Simulation summary

According to r2SCAN meta-GGA, the point defect V<sub>Ba</sub><sup>0</sup> in rhombohedral Mg<sub>2</sub>BaAs<sub>2</sub>O<sub>8</sub> (R-3) (52-atom supercell, elemental reference states) has a formation energy E<sub>f</sub> of 11.9 eV.